Simulation summary

Within DFT (PBE), a Cl-on-S substitution (ClS) in a sheet of GeS (on 1 of 16 sublattice sites) is found to have a lattice parameter along the a axis of 3.653 Å, a b lattice parameter of 4.443 Å, a vertical height h between the lowest and highest atoms of 3.645 Å, a doped-site bond distance d_avg, averaged over the 3 nearest neighbours of 2.747 Å and a relative variation of the area per atom of 0.158 %.